formula  functional  log10 of the contact resistivity in Ω cm²
In-for-Si substitution at plane 3, site 4 (4-fold coordinated by Si) in a-Ti0.50Si0.50-on-Si contact sample 14  a tunnelling model on r2SCAN (VASP, relaxed)  -8.98
Si0.5Ge0.5/amorphous Ti0.50(Si,Ge)0.50 interface (sample 13) with As in place of Si at site 1 of layer 5 (neighboring atoms: 3 Ge and 1 Si)  a tunnelling model on r2SCAN (VASP, relaxed)  -9.52
As at film void site 3 (neighbors Ti ×2, Si ×6) in a-Ti0.50Si0.50/Si contact stack sample #6  a tunnelling model on HSE06 (our DFT code, unrelaxed)  -9.26
Sb in a void of the film (site 2, with 3 Ti and 6 Si as neighbours) at a contact of amorphous Ti0.50Si0.50 on Si, wide sample 7  a tunnelling model on HSE06+SOC  -8.87
substitutional Se on Si site 2 (4 Ti and 3 Si neighbors) in layer 1 of the a-Ti0.50Si0.50/Si interface (sample 14)  a tunnelling model on HSE06 (our DFT code, unrelaxed)  -9.16
P for Si in plane 5 (site 1, with 2 Ge and 2 Si as neighbours) at a contact of amorphous Ti0.33(Si,Ge)0.67 on Si0.5Ge0.5, sample 2  a tunnelling model on HSE06 (our DFT code, unrelaxed)  -9.38
B-for-Si substitution at plane 3, site 1 (4-fold coordinated by Si) in a-Ti0.50Si0.50-on-Si contact sample 22  a tunnelling model on r2SCAN (VASP, relaxed)  -9.40
Ga substituting for Ge in plane 1 at the interface of amorphous Ti0.33(Si,Ge)0.67 on Si0.5Ge0.5 (site 1, with 1 Ti, 2 Ge and 2 Si neighbors, sample 4)  a tunnelling model on HSE06 (VASP, unrelaxed)  -8.76
substitutional S on Si site 7 (4 Ti and 3 Si neighbours) in plane 1 of the a-Ti0.50Si0.50/Si contact (wide sample 1)  a tunnelling model on r2SCAN (VASP, unrelaxed)  -9.35
Si0.5Ge0.5/amorphous Ti0.33(Si,Ge)0.67 interface (sample 4) with Sb in place of Si at site 1 of layer 4 (neighboring atoms: 1 Ge and 3 Si)  a tunnelling model on HSE06+SOC  -9.45
As-for-Si substitution at plane 2, site 4 (4-fold coordinated by Si) in a-Mo0.33Si0.67-on-Si contact sample 2  a tunnelling model on HSE06+SOC  -9.01